When an N atom (in C2H6N; bonded to 2 C, and to Si of the surface) of reacted ZrCp(NMe2)3 (split into C9H17FN2Zr (with F from the slab, on F) and C2H6N (on Si)) on Si(100)-(2×1) with the dangling bond of every dimer atom saturated by one F (coverage 0.85 per nm²) is calculated with r2SCAN+rVV10 (remark: other products may be lower), the distance from N to its nearest bonded C neighbour is 1.45 angstrom, the largest bonded N–C distance is 1.46 angstrom, the N(adsorbate)-Si(surface) bond distance is 1.72 angstrom and the Δz above the uppermost heavy atom of the adsorbate-free surface is 0.2 angstrom.
When an N atom (bonded to 2 C and Si, and to Ga of the surface; one of 2 alike) of intact adsorbed SiMe2(NMe2)2 on clean β-Ga$_{2}$O$_{3}$(010) surface (coverage 0.73 per nm²) is calculated with r2SCAN+rVV10 (remark: the surface is metastable, as it has a lower form; at best metastable, as a reacted form is lower), the distance from N to its nearest bonded C neighbour is 1.49 angstrom, the largest bonded N–C distance is 1.50 angstrom, the N–Si bond length is 1.83 angstrom, the N(adsorbate)-Ga(surface) bond distance is 2.09 angstrom and the Δz above the uppermost heavy atom of the adsorbate-free surface is 1.9 angstrom.
When an N atom (bonded to 2 C and Sn; one of 2 alike) of intact adsorbed Sn(NMe2)4 on bare Ge(100), with buckled dimers (p(2×2)) (coverage 0.78 per nm²) is calculated with r2SCAN+rVV10 (remark: at best metastable, as a reacted form is lower), the distance from N to its nearest bonded C neighbour is 1.45 angstrom, the largest bonded N–C distance is 1.46 angstrom, the N–Sn bond length is 2.04 angstrom and the Δz above the uppermost heavy atom of the adsorbate-free surface is 3.1 angstrom.
When an N atom (in C12H29N3Ta; bonded to 2 C and Ta; one of 2 alike) of the adsorbed product of the step O-H* + Ta(NtBu)(NEt2)3 → O-Ta(NtBu)(NEt2)2* + HNEt2 on hydroxylated (0001) surface of α-Al$_{2}$O$_{3}$ with a bridging OH density of 15.3 nm⁻² (coverage 0.73 per nm²) is calculated with r2SCAN+rVV10 (remark: the product may have lower forms), the distance from N to its nearest bonded C neighbour is 1.46 angstrom, the largest bonded N–C distance is 1.47 angstrom, the N–Ta bond length is 2.07 angstrom and the Δz above the uppermost heavy atom of the adsorbate-free surface is 2.8 angstrom.
When an N atom (in C6H18N3Ti; bonded to 2 C and Ti) of the adsorbed product of the step Ti(NMe2)4 → Ti(NMe2)3* + NMe2* on clean Pd(111) (coverage 0.95 per nm²) is calculated with r2SCAN+rVV10 (remark: the product may have lower forms), the distance from N to its nearest bonded C neighbour is 1.44 angstrom, the largest bonded N–C distance is 1.45 angstrom, the N–Ti bond length is 1.91 angstrom and the Δz above the uppermost heavy atom of the adsorbate-free surface is 3.4 angstrom.
We ran r2SCAN+rVV10 on an N atom (in C8H24N4Ta; bonded to 2 C and Ta; one of 2 alike) of reacted Ta(NMe2)5 (split into C8H24N4Ta (on Al and N) and C2H6N (on Al)) on bare, unpassivated (10$\bar{1}$0) AlN (coverage 0.59 per nm²) (remark: other products may be lower) and found that its distance from N to its nearest bonded C neighbour is 1.45 angstrom, its largest bonded N–C distance is 1.46 angstrom, its N–Ta bond length is 1.96 angstrom and its Δz above the uppermost heavy atom of the adsorbate-free surface is 3.5 angstrom.
We ran r2SCAN+rVV10 on an N atom (bonded to 2 C and Si, and to Si of the surface) of intact adsorbed SiH2(NEt2)2 on bare (010) surface of NiSi (space group Pnma, b < a and b < c) (coverage 0.44 per nm²) (remark: the thin slab distorts; the surface is metastable, as it has a lower form) and found that its distance from N to its nearest bonded C neighbour is 1.49 angstrom, its largest bonded N–C distance is 1.50 angstrom, its N–Si bond length is 1.91 angstrom, its N(adsorbate)-Si(surface) bond distance is 1.95 angstrom and its Δz above the uppermost heavy atom of the adsorbate-free surface is 2.0 angstrom.
We ran r2SCAN+rVV10 on an N atom (in C4H11GaN2; bonded to 2 C and Ga; accepting an H bond from O; one of 2 alike) of the adsorbed product of the step O-Ga(NMe2)2* + H → O-Ga(NMe2)(NMeCH2)* + H2 (earlier: Ga(NMe2)3 monomer binds at O-H and loses NMe2 as HNMe2) on (101) surface of α-cristobalite SiO$_{2}$ with a single-silanol density of 4.9 nm⁻² (coverage 0.61 per nm²) (remark: the product may have lower forms) and found that its distance from N to its nearest bonded C neighbour is 1.46 angstrom, its largest bonded N–C distance is 1.47 angstrom, its N–Ga bond length is 1.87 angstrom, its H···acceptor distance of the hydrogen bond accepted from O is 1.65 angstrom and its Δz above the uppermost heavy atom of the adsorbate-free surface is 1.5 angstrom.
We ran r2SCAN+rVV10 on an N atom (bonded to 2 C and Hf, and to Ga of the surface; one of 2 alike) of intact adsorbed Hf(NMe2)4 on bare GaAs(110) (coverage 0.74 per nm²) and found that its distance from N to its nearest bonded C neighbour is 1.47 angstrom, its largest bonded N–C distance is 1.48 angstrom, its N–Hf bond length is 2.22 angstrom, its N(adsorbate)-Ga(surface) bond distance is 2.10 angstrom and its Δz above the uppermost heavy atom of the adsorbate-free surface is 1.7 angstrom.